Computed values

1. purple plague (AuAl2) in Fm-3m, Zn substituting for Al, 1 in 16: r2SCAN meta-GGA density of states within about 0.4 eV of the Fermi level 0.294 states/eV per atom